Simulation summary

[r²SCAN+rVV10] silicon diselenide (SiSe2) in P21/c: density = 3.65 g/cm³, energy above competing phases = -500 meV/atom, cohesive energy = 3.91 eV/atom; vs expt.: SiSe2 (phase not stated): density 3.665 g/cm³, cohesive energy 3.61 eV per atom (heats of formation)
[r²SCAN+rVV10] (010) SrCaGe surface in Pnma: semilocal ionisation energy = 3.16 eV, semilocal electron affinity = 2.45 eV
[vdW-DF-cx] Sn5Te6 in R-3m: density = 6.56 g/cm³, energy above competing phases = 12 meV/atom, states at Fermi level = 0.53 per eV per atom
[r²SCAN] (114) Y3Sn4 surface in Cmcm: work function = 3.82 eV
[r²SCAN] Ni14Pt2Si16Cl in P1, no spin: calculated band gap = 0.00 eV
[r²SCAN] magnesium orthotitanate (Mg2TiO4) in Ima2: calculated least direct gap = 3.19 eV
[r²SCAN] (100) Nb2WB2 surface in P4/mbm: work function = 4.06 eV
[r²SCAN] Ba3W2O9 in R-3c: density = 7.35 g/cm³, energy above competing phases = -2 meV/atom, cohesive energy = 6.30 eV/atom